At the r2SCAN+rVV10 level, Bi2MnSe4 (No. 227) shows a total magnetic moment per atom of 0.0 μ_B/atom.
According to DFT-r2SCAN, Sr2Pd4Zn3Ga (P-4m2) has a L* of 85, a CIELAB a* of -2, a CIELAB b* of 11 and a chroma C* of 11.
According to r2SCAN+rVV10, Rb2MgTlSb2 (No. 72) has an interband contribution to ε_2 at 3 eV of 11 and an interband contribution to ε_2 at 5 eV of 5.8.
At the DFT-r2SCAN level, Mo5FeRh6 (No. 71) shows an E_f of -0.2 eV atom⁻¹.
At the DFT-r2SCAN level, Zr4C2BiAs (No. 187) shows an avg. Bader vol. (Zr) of 13.7 Å3, an avg. Bader vol. (C) of 15.7 Å3, an avg. Bader vol. (Bi) of 30.9 Å3 and an avg. Bader vol. (As) of 23.9 Å3.
At the DFT-r2SCAN level, NiFeS4 (P21/c) shows a splitting between the top valence band and the next same-spin band of 0.52 eV.
According to r2SCAN+U, Ni3OF5 (No. 1) has a ratio of bulk modulus to shear modulus of 2.88, a longitudinal acoustic velocity of 6.10 km/s, a shear sound velocity of 2.97 km/s, an average sound velocity of 3.34 km/s, a θ_D of 447 K and an amorphous limit of the lattice thermal conductivity of 1.4 W/(m·K).
At the DFT-r2SCAN level, CrCoRh4Ga2 (P4/mmm) shows a real part of the relative permittivity at 633 nm of 2.5 and an imaginary part of the dielectric constant at a wavelength of 633 nm of 26.